First-principles data

formula; space group; system; method; remark; average outward breathing displacement of the defect's nearest neighbours [Å]; largest displacement magnitude among host-lattice atoms [Å]
Co1 Ni3 Si4 Zr2; No. 115; point defect Co_{Zr}^{×}, supercell size: 40 atoms; DFT-PBEsol; -; -0.024; 0.131
Fe1 N3 Sr3; No. 176; point defect Va_{N}^{×}, supercell size: 28 atoms; DFT-r2SCAN; -; 0.077; 0.200
Al4P2AsSb; I-4; neutral Al-on-As antisite, 40-atom cell; DFT-r2SCAN; -; 0.091; 0.205
C2 Ge5 Si5; No. 1; point defect Va_{Ge}^{×} (site 4 of 5), supercell size: 24 atoms; DFT-r2SCAN; -; -0.237; 0.883
Sc5Ti3N8; R-3m; neutral N vacancy (next to 3 Sc and 3 Ti), 32-atom cell; DFT-r2SCAN; -; 0.070; 0.091
Ge4 Se1 Te3; No. 8; point defect Va_{Se}^{×}, supercell size: 32 atoms; DFT-PBEsol; -; -0.182; 0.684
IrCo6Ni5; Cmmm; neutral Ni vacancy (site 3 of 3), 36-atom cell; DFT-r2SCAN; -; -0.019; 0.048
Ta5B2P; Fmmm; neutral Ta vacancy (9-fold site), 32-atom cell; DFT-r2SCAN; -; -0.032; 0.110
Mg2 S8 Sc1 Ti3; No. 166; point defect Sc_{Ti}^{×}, supercell size: 28 atoms; DFT-r2SCAN; -; 0.067; 0.083
Ag9Zn2Ga; P4/mmm; neutral Zn vacancy, 24-atom cell; DFT-r2SCAN; -; -0.016; 0.077
Mo14 Ta1 W1; No. 123; point defect Ta_{Mo}^{×} (site 5 of 5), supercell size: 32 atoms; DFT-r2SCAN; -; 0.024; 0.032
TaW3S3Se5; P3m1; neutral W vacancy (next to 3 S and 3 Se), 36-atom cell; r2SCAN+D3(BJ); -; 0.045; 0.162
Cs1 Hg1 Rb1 Sn1; No. 38; point defect Va_{Sn}^{×} (6-fold site), supercell size: 32 atoms; DFT-PBEsol; -; -0.386; 0.404
Hf1 Mo1 N1; No. 156; point defect Va_{Hf}^{×}, supercell size: 27 atoms; DFT-r2SCAN; -; -0.007; 0.075
Ni3 Ta4; No. 65; point defect Ni_{Ta}^{×} (14-fold site), supercell size: 28 atoms; DFT-r2SCAN; -; -0.021; 0.176
Al2 Co2 Ir1 Rh1 Ti2; No. 115; point defect Va_{Rh}^{×}, supercell size: 32 atoms; DFT-r2SCAN; -; -0.086; 0.128
Cu2 O5 Sc2 Se2 Sr3; No. 139; point defect Va_{Cu}^{×}, supercell size: 28 atoms; DFT-r2SCAN; -; -0.015; 0.265
Ca1 Si2 Sr1 Zn2; No. 164; point defect Ca_{Zn}^{×}, supercell size: 24 atoms; DFT-r2SCAN; -; 0.103; 0.296
Al1 Co1 Ir1 Mn1; No. 216; point defect Va_{Al}^{×}, supercell size: 32 atoms; DFT-PBEsol; -; -0.080; 0.086
In5Ga3Te3Se5; P1; neutral Se vacancy (site 1 of 5), 32-atom cell; r2SCAN+D3(BJ); -; -0.166; 0.589
Fe1 La2 Li1 O6; No. 148; point defect Va_{La}^{×}, supercell size: 40 atoms; DFT-r2SCAN; not the ground state; 0.104; 0.179
Al1 Co1 Ru1; No. 216; point defect Va_{Ru}^{×}, supercell size: 24 atoms; DFT-PBEsol; -; -0.158; 1.428
Pt3 Rh2; No. 139; point defect Va_{Pt}^{×} (next to 4 Pt and 8 Rh), supercell size: 45 atoms; DFT-r2SCAN; -; -0.076; 0.097
Ga7 In1 P8; No. 38; point defect Va_{Ga}^{×} (site 3 of 4), supercell size: 32 atoms; DFT-r2SCAN; -; 0.021; 0.068
Mo1 N4 Nb3; No. 187; point defect Va_{Mo}^{×}, supercell size: 32 atoms; DFT-r2SCAN; -; 0.077; 0.083
As1 Ga1 In5 P5; No. 25; point defect Va_{In}^{×} (site 3 of 5), supercell size: 24 atoms; DFT-r2SCAN; -; -0.092; 0.119
Au5 Ca4 Si3; No. 8; point defect Va_{Ca}^{×} (next to 7 Au, 4 Ca and 5 Si), supercell size: 36 atoms; DFT-r2SCAN; -; -0.032; 0.096
Nb2 Pd9 Zn1; No. 123; point defect Va_{Pd}^{×} (site 2 of 4), supercell size: 24 atoms; DFT-r2SCAN; -; -0.031; 0.060
Co1 Rh2 Ru1; No. 123; point defect Rh_{Ru}^{×}, supercell size: 32 atoms; DFT-r2SCAN; -; 0.012; 0.016
BaCaIr2N2; P-4m2; neutral Ir vacancy, 24-atom cell; DFT-r2SCAN; -; 0.107; 0.162
Hf2 Pd9 Zr1; No. 123; point defect Zr_{Pd}^{×} (site 3 of 4), supercell size: 24 atoms; DFT-r2SCAN; -; 0.036; 0.072
As1 Rh2 Si1 Sr1; No. 107; point defect Va_{Si}^{×}, supercell size: 25 atoms; DFT-r2SCAN; -; 0.100; 0.109